Calculated properties

ordered Rb<sub>0.5</sub>K<sub>0.5</sub>AuSe (Amm2, no. 38) by r²SCAN → Γ-point frequency of the computational cell's topmost phonon branch 230.2 cm-1
La2In3AgS8 (Imm2) by GGA-PBEsol → Γ-point frequency of the computational cell's topmost phonon branch 325.1 cm-1, La<sub>5</sub>AgS<sub>8</sub>–In<sub>5</sub>AgS<sub>8</sub> mixing energy (F-43m endmembers as reference) 63.49 meV per atom